Computed values

1. solid C24H43O5Sb (SMILES CC[O][Sb]12([O]C(C(C)(C)C)=CC(C(C)(C)C)=[O+]1)[O]C(C(C)(C)C)=C[C-](C(C)(C)C)[O]2), molecular crystal, SG C2/c, 4 f.u./primitive cell, disordered structure treated as ordered: rev-vdW-DF2 mean Sb-O bond length 2.195 Å, shortest intermolecular Sb-H contact 3.13 Å, shortest intermolecular Sb-C contact 3.74 Å, shortest intermolecular H-H contact 2.11 Å